{"compound": "CdCu2GeS2Se2", "space_group": "C2", "system": "point defect Sm_Cd", "method": "HSE06", "remark": "4f levels left out", "transition level above valence band (+1/0) [eV]": 1.19, "transition level below conduction band (+1/0) [eV]": 0.01}
{"compound": "4H-SiC", "space_group": "P63mc", "system": "S on C's site next to interstitial C", "method": "HSE06", "remark": "S_C–C_i(0) has rearranged away from the named sites; S_C–C_i(-1) has rearranged away from the named sites", "transition level above valence band (0/-1) [eV]": 3.03, "transition level below conduction band (0/-1) [eV]": 0.11}